Computed values

Crystal, Symmetry, Case, Theory, Remark, Result
C-type yttrium oxide, -, "O–Al complex (O_i–Al_Y), charge -2, on the Y site with 6 O at 2.25 to 2.33 Å, atom: Al with 4 O at 1.75 to 1.83 Å, part of the defect", r2SCAN ΔSCF, "such values missed their lab check, which had only other elements", core-level Al 2p binding-energy shift (relative to Al on Y's site at charge 0) -0.88 eV; initial-state part of the Al 2p shift (relative to Al on Y's site at charge 0) -0.92 eV; final-state (screening) part of the Al 2p shift (relative to Al on Y's site at charge 0) 0.04 eV
amorphous ZrO2 film on amorphous Al2O3, -, Al atom (bonded to 4 O at 1.74 to 1.83 Å; 2.9 Å from the defect's centre; 1.7 Å into the amorphous Al2O3 from the interface) at an O vacancy (charge +2; 0.9 Å into the amorphous Al2O3 from the interface) in a stack, HSE06 ΔSCF, atoms' shifts narrowly missed their lab check; one small model of the interface; includes a wider rearrangement of the stack; atoms move off their sites; the frozen core made Al's shifts 12% off in test molecules, core-level Al 2p binding-energy shift (relative to the same atom without the defect) 0.51 eV
amorphous Al2O3 film on amorphous SiO2, -, Al atom (bonded to 1 H at 1.56 Å and 3 O at 1.72 to 1.83 Å; bonded to the added H; 0.5 Å into the amorphous SiO2 from the interface) at interstitial H (charge -1; 1.4 Å into the amorphous SiO2 from the interface) in a stack, PBEsol ΔSCF on HSE06 geometries, atoms' shifts narrowly missed their lab check; one small model of the interface; the frozen core made Al's shifts 12% off in test molecules; includes this model's interface dipole; not converged with the cell's size, core-level Al 2p binding-energy shift (relative to the mean line inside the amorphous Al2O3 without the defect) -1.28 eV; initial-state part of the Al 2p shift (relative to the mean line inside the amorphous Al2O3 without the defect) -1.39 eV
amorphous Al2O3 between W(110) electrodes with 6.2 more O per nm², -, Al atom (bonded to 5 O at 1.81 to 1.94 Å; 2.3 Å from the defect's centre; 3.4 Å into the amorphous Al2O3 from the electrode's outer plane) at an O vacancy (3.8 Å into the amorphous Al2O3 from the electrode's outer plane) in a stack, LAK ΔSCF on r2SCAN geometries, "atoms' shifts narrowly missed their lab check; one small model of the interface; the stack has a lower, rebuilt form; includes a wider rearrangement of the stack; a lower structure may be missing; a final state screened by an electron from the metal, up to 1 eV under the poorly screened one; the shift's zero is unsure by a few tenths of an eV; the frozen core made Al's shifts 12% off in test molecules", core-level Al 2p binding-energy shift (relative to the mean line 3 to 5.5 Å from the metal in the amorphous Al2O3 without the defect) 0.55 eV
Si3N4 on polar Al0.25Ga0.75N surfaces, -, Al atom (bonded to 3 N at 1.80 to 2.06 Å and 1 Si at 2.55 Å; 2.7 Å from the defect's centre; 0.6 Å into the Al0.25Ga0.75N from the interface at the N face (000-1) of Al0.25Ga0.75N) at an N vacancy (charge -1; 3.3 Å into the Al0.25Ga0.75N from the interface at the N face (000-1) of Al0.25Ga0.75N) in a stack, r2SCAN ΔSCF on HSE06 geometries, atoms' shifts narrowly missed their lab check; one small model of the interface; the frozen core made Al's shifts 12% off in test molecules, core-level Al 2p binding-energy shift (relative to the same atom without the defect) -1.00 eV
amorphous Al2O3 between TaN(001) electrodes, -, Al atom (bonded to 3 O at 1.74 to 2.04 Å and 1 N at 1.89 Å; 2.0 Å into the amorphous Al2O3 from the electrode's outer plane) in a stack, PBEsol ΔSCF on r2SCAN geometries, "atoms' shifts narrowly missed their lab check; one small model of the interface; the stack has a lower, rebuilt form; the shift's zero is unsure by a few tenths of an eV; the frozen core made Al's shifts 12% off in test molecules", core-level Al 2p binding-energy shift (relative to the mean line 3 to 5.5 Å from the metal in the amorphous Al2O3) -0.71 eV; initial-state part of the Al 2p shift (relative to the mean line 3 to 5.5 Å from the metal in the amorphous Al2O3) -0.13 eV; final-state (screening) part of the Al 2p shift (relative to the mean line 3 to 5.5 Å from the metal in the amorphous Al2O3) -0.58 eV
rutile GeO2, P42/mnm, "Al on Ge's site next to F on O's site, charge 0, atom: Al with 5 O at 1.82 to 1.90 Å and 1 F at 1.94 Å, part of the defect", r2SCAN ΔSCF, "such values missed their lab check, which had only other elements", core-level Al 2p binding-energy shift (relative to Al on Ge's site at charge -1) 0.74 eV; initial-state part of the Al 2p shift (relative to Al on Ge's site at charge -1) 0.70 eV; final-state (screening) part of the Al 2p shift (relative to Al on Ge's site at charge -1) 0.04 eV
Al2O3 on 4H-SiC(0001), -, Al atom (bonded to 3 O at 1.77 to 2.17 Å and 1 C at 1.91 Å; 2.1 Å from the defect's centre; 0.9 Å into the amorphous Al2O3 from the interface at the C face (000-1) of 4H-SiC) at an O vacancy (charge +2; 1.8 Å into the amorphous Al2O3 from the interface at the C face (000-1) of 4H-SiC) in a stack, PBEsol ΔSCF on HSE06 geometries, atoms' shifts narrowly missed their lab check; one small model of the interface; includes a wider rearrangement of the stack; atoms move off their sites; the frozen core made Al's shifts 12% off in test molecules, core-level Al 2p binding-energy shift (relative to the same atom without the defect) 1.03 eV; initial-state part of the Al 2p shift (relative to the same atom without the defect) 1.31 eV; final-state (screening) part of the Al 2p shift (relative to the same atom without the defect) -0.28 eV